Calculated properties

Q: What does r2SCAN meta-GGA give for LaFe2Ni3 [#191]?
A: The unscreened plasma energy of free electrons is 3.67 eV, the least unscreened plasma energy over polarisations is 3.20 eV, the lowest plasmon is 8.32 eV, the plasmonic quality −ε1/ε2 at 633 nm is 0.11, the sunlight absorbed by an opaque piece is 38 % and the daylight through a 10 nm film is 19 %.

Q: What does r2SCAN meta-GGA give for TiTa2AlC2 [P63/mmc] (remark: metallic, and in good metals electrons carry most of the heat)?
A: The electronic thermal conductivity by Wiedemann Franz at 300 K is 36 W/(m K), the bulk over shear modulus is 1.41, the longitudinal sound speed is 6.52 km/s, the transverse sound speed is 3.93 km/s, the mean sound speed is 4.35 km/s, the Debye temperature is 552 K and the minimum lattice thermal conductivity is 1.5 W/(m K).